Task: estimate the r2SCAN+rVV10 result for one lithium atom on a free-standing graphene sheet with a 21.8° tilt boundary of 5- and 7-membered carbon rings (remark: not checked against measurements).
Answer: E$_{b}$ for penetration through the sheet, from the landing site 3.41 eV